Formula & Space group & Case & Theory & Remark & Result \\
\hline
MgGa2GeN4 & I-4 & -1.5% biaxial strain in the (110) plane & DFT (PBEsol) & - & energy difference ΔE with respect to the unstrained lattice 6.160 meV per atom; ⟨σ∥⟩ (tension positive) -5.761 GPa \\
monoclinic ScIn4GaN6 & #12 & -1.6% biaxial strain in the (001) plane & MACE-MPA-0 (machine-learned potential) & - & energy difference ΔE with respect to the unstrained lattice 5.724 meV per atom; ⟨σ∥⟩ (tension positive) -4.766 GPa \\
BiI3 & P-3 & +3.6% biaxial strain in the (0001) plane, other dimensions held & PET-OMAD-S+D3(BJ) (machine-learned potential) & - & energy difference ΔE with respect to the unstrained lattice 8.677 meV per atom; ⟨σ∥⟩ (tension positive) 0.835 GPa \\
CdPbSSe & R3m & +0.8% biaxial strain in the (0001) plane & DFT (PBEsol) & - & energy difference ΔE with respect to the unstrained lattice 0.767 meV per atom; ⟨σ∥⟩ (tension positive) 0.718 GPa \\
Ga4Se3S & - & two-dimensional (2D) nanosheet, -0.5% biaxial strain in its plane & PET-OMat-S (machine-learned potential) & - & energy difference ΔE with respect to the unstrained lattice 0.436 meV per atom; mean in-plane 2D stress (positive = tensile) -0.457 N/m \\
monoclinic Au2CuSn3 & #12 & -1% uniaxial strain along [010] & DFT (PBEsol) & doubtful & energy difference ΔE with respect to the unstrained lattice 0.207 meV per atom \\
Ge7Si9 & Pm & -1.2% biaxial strain in the (010) plane & Tersoff (force field) & - & energy difference ΔE with respect to the unstrained lattice 3.693 meV per atom; ⟨σ∥⟩ (tension positive) -2.389 GPa \\
Ge5Si3C2 & R3m & +3% biaxial strain in the (0001) plane & MACE-MPA-0 (machine-learned potential) & - & energy difference ΔE with respect to the unstrained lattice 15.30 meV per atom; ⟨σ∥⟩ (tension positive) 4.481 GPa \\
GaAlO3 & R32 & -3.6% biaxial strain in the (11-20) plane, other dimensions held & DFT (PBEsol) & - & energy difference ΔE with respect to the unstrained lattice 44.70 meV per atom; ⟨σ∥⟩ (tension positive) -22.99 GPa \\
TaNbO5 & Pmn21 & -3% biaxial strain in the (001) plane & PET-OMat-S (machine-learned potential) & - & energy difference ΔE with respect to the unstrained lattice 22.25 meV per atom; ⟨σ∥⟩ (tension positive) -8.850 GPa \\
MgAgAs-type HfNiSn & - & -1.5% uniaxial strain along [111] & PET-MAD-S 1.6 (machine-learned potential) & - & energy difference ΔE with respect to the unstrained lattice 2.452 meV per atom; axial stress under uniaxial loading (tensile positive) -2.830 GPa \\
rhombohedral TlBiSe2 & #166 & +1% biaxial strain in the (0001) plane & r2SCAN+rVV10 & - & energy difference ΔE with respect to the unstrained lattice 1.175 meV per atom; ⟨σ∥⟩ (tension positive) 0.658 GPa \\
LiCdPO4 & I-4 & -0.8% biaxial strain in the (110) plane & MACE-MPA-0 (machine-learned potential) & - & energy difference ΔE with respect to the unstrained lattice 0.441 meV per atom; ⟨σ∥⟩ (tension positive) -0.643 GPa \\
trigonal Al2NP & #156 & -2.4% uniaxial strain along [1-100] & PW91 & - & energy difference ΔE with respect to the unstrained lattice 3.921 meV per atom; axial stress under uniaxial loading (tensile positive) -3.342 GPa \\
trigonal Cd2STe & #156 & +1% biaxial strain in the (0001) plane & DFT-LDA & - & energy difference ΔE with respect to the unstrained lattice 1.509 meV per atom; ⟨σ∥⟩ (tension positive) 0.830 GPa \\
Hf4ZrS10 & - & sheet, +1% uniaxial strain in its plane, at right angles to a shortest lattice vector & PET-MAD-S 1.6 (machine-learned potential) & - & energy difference ΔE with respect to the unstrained lattice 0.866 meV per atom; uniaxial stress (tension positive) 0.710 N/m \\
monoclinic Mg2GeSiN4 & #7 & +1.5% shear strain between [100] and [010] & MACE-MPA-0 (machine-learned potential) & - & energy difference ΔE with respect to the unstrained lattice 0.625 meV per atom; shear stress component 1.159 GPa \\
trigonal Ge5Si & #164 & -1% biaxial strain in the (0001) plane & DFT (PBEsol) & - & energy difference ΔE with respect to the unstrained lattice 2.659 meV per atom; ⟨σ∥⟩ (tension positive) -1.859 GPa \\
TaW2Mo2 & Fmm2 & +1.5% shear strain between [001] and [100] & PET-OMat-S (machine-learned potential) & - & energy difference ΔE with respect to the unstrained lattice 1.165 meV per atom; shear stress component 1.507 GPa \\
Mo2Se3Te & P3m1 & -2% biaxial strain in the (0001) plane & PBE+D3(BJ) & - & energy difference ΔE with respect to the unstrained lattice 11.37 meV per atom; ⟨σ∥⟩ (tension positive) -4.408 GPa \\
ZrMoO5 & Pm & -1% biaxial strain in the (010) plane & CHGNet 0.3.0+D3(BJ) (machine-learned potential) & - & energy difference ΔE with respect to the unstrained lattice 1.828 meV per atom; ⟨σ∥⟩ (tension positive) -2.334 GPa \\
monoclinic MgZnSi2N4 & #7 & +3.6% shear strain between [010] and [001] & PW91 & doubtful: it includes the strain energy of another functional's geometry & energy difference ΔE with respect to the unstrained lattice 4.818 meV per atom \\
tetragonal BaPbZr2O6 & #123 & +1.5% uniaxial strain along [110] & DFT (PBEsol) & - & energy difference ΔE with respect to the unstrained lattice 2.022 meV per atom; axial stress under uniaxial loading (tensile positive) 3.181 GPa \\
Cd3TeO6 & P21/c & +2% biaxial strain in the (001) plane & DFT (PBEsol) & doubtful & energy difference ΔE with respect to the unstrained lattice 5.746 meV per atom \\
hexagonal CoCu & #187 & +0.75% biaxial strain in the (10-10) plane & MACE-MPA-0 (machine-learned potential) & - & energy difference ΔE with respect to the unstrained lattice 0.911 meV per atom; ⟨σ∥⟩ (tension positive) 1.678 GPa \\
InAs & - & -0.75% uniaxial strain along [111] & DFT-LDA & - & energy difference ΔE with respect to the unstrained lattice 0.464 meV per atom; axial stress under uniaxial loading (tensile positive) -0.673 GPa \\
orthorhombic SnGe & #22 & -3.6% biaxial strain in the (100) plane & PET-MAD-S 1.6 (machine-learned potential) & - & energy difference ΔE with respect to the unstrained lattice 22.40 meV per atom; ⟨σ∥⟩ (tension positive) -4.374 GPa \\
rhombohedral Ba2BiTaO6 & - & +3% biaxial strain in the (10-10) plane & CHGNet 0.3.0 (machine-learned potential) & - & energy difference ΔE with respect to the unstrained lattice 9.081 meV per atom; ⟨σ∥⟩ (tension positive) 3.640 GPa \\
tetragonal La2CrO6 & #121 & -1% biaxial strain in the (001) plane & PET-OMat-S (machine-learned potential) & - & energy difference ΔE with respect to the unstrained lattice 1.342 meV per atom; ⟨σ∥⟩ (tension positive) -1.341 GPa \\
Mo5B6 & Cmmm & +3% biaxial strain in the (001) plane, other dimensions held & DFT (PBEsol) & - & energy difference ΔE with respect to the unstrained lattice 39.53 meV per atom; ⟨σ∥⟩ (tension positive) 20.17 GPa \\
monoclinic NbSbO5 & #9 & -1.6% biaxial strain in the (001) plane & MACE-MPA-0 (machine-learned potential) & - & energy difference ΔE with respect to the unstrained lattice 4.474 meV per atom; ⟨σ∥⟩ (tension positive) -3.675 GPa \\
W4S5Se3 & P3m1 & -0.5% biaxial strain in the (0001) plane & GFN1-xTB (tight binding) & - & energy difference ΔE with respect to the unstrained lattice 0.632 meV per atom; ⟨σ∥⟩ (tension positive) -1.156 GPa \\